Calculated properties

[harmonic transition-state theory on RPBE//rev-vdW-DF2] reaction Ru(Me-amd)2(CO)* → Ru(Me-amd)(CO)* + Me-amd* on Al/Ru-terminated RuAl(110), Me-amd: N,N'-dimethylacetamidinate: log10(kf/s⁻¹) at 200 °C = 11.4, log10(kf/s⁻¹) at 300 °C = 12.0, log10(kf/s⁻¹) at 400 °C = 12.3, log10 kb (s⁻¹ per site, unit coverages) at 300 °C = 2.8
[r²SCAN with semicore states] amorphous In2O3, In atom (bonded to 5 O at 2.05 to 2.23 Å), defect-free, quenched sample 7 (remark: such values missed their lab check, which had only other elements; a learned potential made the glass): C_Q (e²qQ/h) of ¹¹⁵In = 330 MHz
[r²SCAN+rVV10] Si-terminated bare CoSi₂(111) surface (outermost trilayer Si-Co-Si), Hf atom (in HfI3; bonded to 3 I, and to 4 Si and 3 Co of the surface) of reacted HfI4 (split into HfI3 (on Co and Si) and I (on Co and Si)), coverage 0.91 × 10¹⁴ cm⁻² (remark: other products may be lower): z coordinate relative to the highest non-hydrogen atom of the slab without adsorbate = 1.5 Å
[RPBE] individual Al atom on the (100) surface of Fe (remark: the same calculation in r2SCAN+rVV10 missed its lab check on barriers): ΔE_hop, easy direction = 0.714 eV, energy barrier for the exchange mechanism with a surface atom = 0.572 eV
[DD-PBE0 on HSE06 geometries] monoclinic Ga₂O₃, manganese replacing gallium, charge -1, spin 5/2, on the Ga site with 6 O at a mean 2.00 Å, about Cs symmetry, nucleus: Ga with 4 O at 1.80 to 1.87 Å, 3.37 Å from the atom with the most spin, mean of 2 alike (remark: the isotropic part lacks core polarization): Fermi contact term for ⁶⁹Ga = 8.36 MHz, b(⁶⁹Ga) (axial hf term, A∥ = a + 2b) = 0.50 MHz
[HSE06] interstitial oxygen near the interface between amorphous Al₂O₃ and bixbyite In₂O₃(001), a-Al₂O₃ side, 0.4 Å from interface 2, nearest neighbors 2 Al and 1 In (q = +2), 4 Al (q = -2) (remark: one site in one model; the defect moves or rebonds away from this site; its depth differs with its charge): net spin magnetic moment in charge state +1 = 1 μB, shortest bond distance from the O atom, to a neighbouring Al, charge state +1 = 1.831 Å, net atomic charge on the O atom from IAO population analysis, charge state +1 = -0.84 e, max. Hirshfeld spin per atom (O, q = +1) = 0.49 μB
[HSE06] 4H-SiC [P63mc], Ti on Si's site next to interstitial C, 4H polytype, charge -1, spin 1/2, on the quasi-cubic site of Si, about Cs symmetry, nucleus: C with 4 Si at 1.83 to 1.90 Å, 2.61 Å from the atom with the most spin, mean of 2 alike: ¹³C Fermi contact term a = 23.9 MHz, dipolar ¹³C hyperfine coupling constant T (A∥ = a_iso + 2T) = 2.33 MHz, spin density integrated over the atom's Voronoi cell = 0.024 electrons, s contribution to the site's PAW-sphere spin magnetisation = 0.004 electrons, Np↑ − Np↓ in the atom's PAW sphere = 0.010 electrons
[LAK on r²SCAN geometries] amorphous Ga-Zn oxide (Ga:Zn = 5:1), Ga atom (neighbours O at 1.81, 1.83 and 1.83 Å; H at 1.62 Å; nearest metal Ga at 2.93 Å; 1.62 Å from the defect) at an O vacancy holding one H (charge +1; as H on metal; the missing O was bonded to 3 Ga; nearest metals Ga at 1.6 Å, Ga at 1.9 Å, Ga at 2.3 Å, Ga at 3.2 Å and Ga at 3.6 Å) (remark: such values missed their lab check; a learned potential made the glass; includes a lasting rearrangement of the glass): ⁷¹Ga NMR quadrupolar coupling parameter C_Q = -15.5 MHz, quadrupolar asymmetry parameter ηQ = 0.83
[PBEsol] bare Rh(111) surface, band of the bend of CH bonded to two C and Rh (the 2nd highest in wavenumber of 6 such; one mode per cell) at the reacting site after the step RuCp2 → Ru(C5H5)* + C5H5*, cell area 1.0 nm² (remark: such values missed their lab check in r2SCAN+rVV10; the product may have lower forms): harmonic wavenumber = 1195 1/cm
[r²SCAN+rVV10//rev-vdW-DF2] reaction CH₃NCH* → CH₃N* + CH* on Al-terminated D0₂₃-ZrAl₃(110) (remark: the same calculation in rev-vdW-DF2 missed its lab check): activation energy from the adsorbed reactant = 0.93 eV
[r2SCAN] Nb₄N₃ [I4/mmm], cadmium diffusing by the vacancy mechanism, on the Nb sublattice, in a pair with one Nb vacancy (remark: not checked against measurements; activation energies built on it missed their lab check): Em in the (001) plane = 3.79 eV, upper-bound activation energy for migration in three dimensions = 4.43 eV, energy of the highest solute–vacancy exchange transition state above the lowest-energy solute–vacancy pair = 2.31 eV
[HSE06] Ge on Si's site near the interface of SiO2 on Si0.75Ge0.25(001) strained to Si, 4-coordinated site (all O) in amorphous SiO₂, 5.5 Å away from interface 2 (remark: one site in one model; shallow levels aren't counted): charge state with the lowest formation energy at every Fermi level in the Si₀.₇₅Ge₀.₂₅ gap = 0.00 e
[PBEsol ΔSCF on HSE06 geometries] nitrided SiO2 on the polar faces of 4H-SiC, O atom (bonded to 2 Si at 1.63 Å with an angle of 122°; 4.3 Å from the defect's centre; 3.1 Å into the amorphous SiO2 from the interface at the Si face (0001) of 4H-SiC) at an O vacancy (charge 0; 5.4 Å into the amorphous SiO2 from the interface at the C face (000-1) of 4H-SiC) in a stack (remark: atoms' shifts narrowly missed their lab check; one small model of the interface): O 1s core-level shift with respect to the mean binding energy in the interior of a-SiO₂ without the defect = -0.83 eV, initial-state contribution to the O 1s core-level shift relative to the mean line position inside defect-free amorphous SiO₂ = -0.32 eV, final-state contribution to the O 1s core-level shift relative to the mean line inside defect-free amorphous SiO₂ = -0.51 eV
[r2SCAN] α-Al₂O₃ [R3̄c], hydrogen–yttrium defect pair (Hᵢ–Y_Al), charge state -1 (remark: such values missed their lab check, which had only other elements): Al 2p initial-state CLS (binding-energy scale, perfect-crystal reference) of one atom at a distance of 2.5 Å from the defect centre = -0.33 eV, Al 2p initial-state CLS (binding-energy scale, perfect-crystal reference) of one atom at a distance of 2.9 Å from the defect centre = -0.37 eV, Al 2p binding-energy shift from the defect-free crystal in the initial-state approximation (average of 3 atoms 3.0 Å from the defect center) = -0.36 eV
[PBEsol on HSE06 geometries] α-GaN, interstitial platinum atom, charge +1, spin 1/2, about C1 symmetry, nucleus: N with 3 Ga at 1.90 to 2.10 Å and 1 Pt at 1.95 Å, 1.95 Å from the atom with the most spin: isotropic hyperfine parameter A_iso of ¹⁴N = 8.54 MHz, ¹⁴N anisotropic hyperfine constant b (A∥ = a + 2b) = 13.6 MHz, ¹⁴N nuclear quadrupole coupling constant = -1.36 MHz, spin density integrated over the atom's Voronoi cell = 0.279 electrons
[transition-state theory on RPBE//r²SCAN+rVV10] hexagonal La₂O₃(0001) hydroxylated to 10.0 OH/nm², reaction O-H* + O-AlMeCl* → (O)2AlCl* + CH4 (later ligand exchange; following O-H* + AlMe2Cl → O-AlMeCl* + CH4; the grafted Al is bonded to one O and one OH of the surface), 1.20 nm² surface cell (remark: r2SCAN+rVV10 missed its lab check on barriers): decadic logarithm of the kinetic constant for passing over the barrier, k in s⁻¹, at 100 °C = -8.2, decadic logarithm of the kinetic constant for passing over the barrier, k in s⁻¹, at 200 °C = -3.7, decadic logarithm of the kinetic constant for passing over the barrier, k in s⁻¹, at 300 °C = -0.8, decadic logarithm of the kinetic constant for passing over the barrier, k in s⁻¹, at 400 °C = 1.2
[HSE06 on r²SCAN+rVV10 geometries] Mg/Nb-codoped ZrO₂ in the antipolar Pbca phase, 3.12 cation% Mg and 6.25 cation% Nb, σ = 0, single SQS configuration, Zr₂₉Nb₂MgO₆₄ (remark: not checked against measurements): highest occupied level relative to that of the polar Pca2_1 phase, aligned at the anions = -0.08 eV, CBO with respect to the polar Pca21 phase, aligned at the anions = -0.05 eV
[r²SCAN molecular dynamics] free-standing single-layer graphene, one impact of a neutral 5 eV Cl atom, target at 0 K, bombarded at normal incidence, line of incidence 1.10 and 1.11 Å from two C atoms in the top surface plane, depth zero at the highest host atom, negative on the vacuum side (remark: one trajectory, not a mean): potential energy change ΔV at 1.3 fs along the trajectory = -1.13 eV, potential energy change ΔV at 12.2 fs along the trajectory = -1.03 eV, potential energy change ΔV at 24.9 fs along the trajectory = 0.85 eV, potential energy change ΔV at 36.4 fs along the trajectory = 3.12 eV, potential energy change ΔV at 54.5 fs along the trajectory = 1.49 eV, potential energy change ΔV at 80.5 fs along the trajectory = 1.02 eV
[ωB97M-V/SMD//B3LYP-D4] wet-etch step in which OH⁻, with N(CH₃)₄⁺ present, breaks the Si-Si bond of SiH₂-Si on an edge of a ten-atom silicon cluster terminated by H (cluster model of the (100) Si face), in aqueous solution, associative mechanism, 3 additional explicit waters, preformed etchant complex at 1 mol/L (remark: this method missed its lab check; no saddle was found, so a constrained structure stands in for it): Eel(TS2, Si–Si breaking) − Eel(separated reactants) = -46.1 kJ/mol
[r²SCAN+rVV10] a-InGaZnO₄ (6.9 OH/nm²), band of the O-H stretch of OH bonded to Ga and In (one mode per cell) at the reacting site after the step O-H* + O-HfCl3* → (O)2HfCl2* + HCl (earlier: HfCl4 binds at O-H and loses Cl as HCl), cell area 1.2 nm² (remark: not checked against measurements; one small patch, and a learned potential made the glass; the product may have lower forms): IR intensity per cell with the field normal to the surface = 28 km/mol
[r2SCAN] Ti₂AlN [P6₃/mmc], interstitial oxygen atom, lowest-energy site, O coordinated by 3 Al and 2 Ti, relative to gas-phase O₂ (remark: not checked against measurements): solution energy without ZPE correction = -3.78 eV, heat of solution with zero-point correction = -3.75 eV
[DLPNO-CCSD(T)/CBS//B3LYP-D4 plus ωB97M-V/SMD solvation] the aqueous oxidation of the Si-Si bond of SiH(SiH3)F-SiH3 (a cluster model of silicon) by H2O2 with F⁻, 3 further explicit waters, etchant at 1 mol/L, its parts already together, multistep oxidation (remark: this method missed its lab check): ΔG‡ at 25 °C (maximum rise in G from the reactants or any prior on- or off-path minimum) = 43.4 kJ/mol, log₁₀(k_TST/s⁻¹) per bond (25 °C, [preassociated etchant] = 1 M) = 5.2
[LDA on r²SCAN+rVV10 geometries] isolated slab with 3 metal-atom layers built from bulk ferroelectric Pca21 HfO₂ in the (010) orientation, bulk polarization along c, pristine surfaces (remark: not checked against measurements; it may have no barrier to the lower form; only metastable): magnitude of the vacuum potential step across the slab = 0.21 eV
[ωB97M-V/SMD//B3LYP-D4] the aqueous cleavage of the Si-H bond of SiH(SiH3)2-H (a cluster model of silicon) by F⁻, 6 further explicit waters, etchant at 1 mol/L, associative path (remark: this method missed its lab check): free energy of the pre-reaction complex with respect to the isolated reactants at 25 °C = 21.7 kJ/mol, ΔG‡(TS1) vs. separated reactants (Si–F formation, 25 °C) = 53.8 kJ/mol, ΔGIM relative to the sum of the isolated reactants (adduct intermediate, T = 25 °C) = 50.0 kJ/mol, ΔG(separated reactants → TS2) for Si–H bond cleavage with transfer of H at 25 °C = 107.2 kJ/mol, relative Gibbs energy of the post-reaction complex (25 °C, separated reactants as zero) = -16.0 kJ/mol
[r²SCAN+rVV10] wurtzite-type GaN with calcium substituted on 16.7% and hafnium on 16.7% of the cation sites, (0001) thin film, in-plane biaxial strain -2%, one Ga₃₂Ca₈Hf₈N₄₈ quasirandom supercell, homogeneous ferroelectric switching along the path through the planar h-BN-like configuration: mean anion displacement between the two polarization states, relative to the cations = 1.323 Å, effective charge of an anion over its travel = -2.95 e
[r²SCAN+rVV10] m-HfO₂ (001) slab in vacuum (P21/c, 6 cation layers), 2×1 cell, bare, 1 Be on Hf sites and 1 O vacancy per 53 Å² cell, dopants in the middle layers (remark: not checked against measurements; the doped film is only metastable): ECN_av(Be) = 2.9, ⟨d_bond⟩ of Be = 1.546 Å, mean Bader charge qB of beryllium = 1.73 e, d_min(Be–V_O) = 2.76 Å, change in bond vectors far from the dopant atoms (mean) = 0.05 Å
[rev-vdW-DF2//r²SCAN+rVV10] α-cristobalite SiO₂(101) with a single-silanol density of 4.9 nm⁻², reaction O-H* + W(NtBu)2(NMe2)2 → O-W(NtBu)(NHtBu)(NMe2)2* (addition across a double bond), 1.63 nm² supercell (remark: not checked against measurements): adsorption energy E_ads of the reactant (negative = exothermic) = -1.05 eV, final-state energy referenced to the separated reactants = -1.32 eV, reaction energy from infinitely separated reactants to the product, best site found = -1.55 eV
[RPBE//rev-vdW-DF2] reaction Co(iPr-dad)2* → Co(CH3CH(CH3)NCHCNCH(CH3)CH3)(iPr-dad)* + H* on Co/Si-terminated CoSi(100) precovered with 0.6 iPr-dad per nm², 1.56 nm² cell, iPr-dad: 1,4-diisopropyl-1,4-diazabutadiene (remark: the reactant is unbound in this method, so this means little): activation energy from the adsorbed reactant = 0.47 eV
[rev-vdW-DF2] cleavage of AlI₂* into AlI* and I* on the Al/Cu-terminated (101) surface of θ-phase CuAl₂ (remark: this method puts whole depositions too far uphill): energy change of the surface reaction, each species adsorbed on its own = -0.23 eV
[HSE06 ΔSCF on r²SCAN+rVV10 geometries] clean β-Si₃N₄(0001) surface, C atom (in C11H22HfN3; bonded to H, 2 C and Hf; one of 4 alike) of reacted HfCp(NMe2)3 (split into C11H22HfN3 (on N and Si) and H (on N)), coverage 0.67 × 10¹⁴ cm⁻² (remark: not checked against measurements; the surface is metastable, as it has a lower form; other products may be lower): ΔEB(C 1s) vs. C bonded to H, 2 C and Hf in HfCp(NMe2)3(g) = 0.33 eV
[r2SCAN] anatase (TiO₂), nitrogen–magnesium defect pair (N_O–Mg_Ti), charge 0, C1 symmetry, local vibrational mode: the only one, mainly a stretch of O-N (remark: its lab check passed, but had no case like this): harmonic wavenumber shift Δν for ¹⁵N-for-¹⁴N substitution at the defect's nitrogen atom = -17.0 1/cm, ¹⁶O → ¹⁸O isotope shift of the harmonic frequency for an O atom 1.37 Å from the defect N atom = -29.2 1/cm
[r²SCAN+rVV10//rev-vdW-DF2] sublimation Ti2(C5Me5)2F6(s) → Ti2(C5Me5)2F6(g), molecular crystal, space group P21/c, Z = 6 in the primitive cell (remark: the same calculation in rev-vdW-DF2 missed its lab check on differences between like compounds): electronic energy change on sublimation (no vibrational terms) = 153.0 kJ/mol, ΔH_subl at 298 K (est., static energy less 2RT) = 148.1 kJ/mol